Simulation summary

According to finite-field PBEsol, those unreacted O-H bonds that were held in place (4 per cell) around the step O-H* + SiMe3(NMe2) → O-SiMe3* + HNMe2 on Si(111), with one OH on each top Si atom (1.2 nm² cell) (remark: not checked against measurements; an idealized termination; each bond is taken as a local mode) has a summed infrared intensity of their stretches (before the step, field normal to the surface) of 51 km/mol.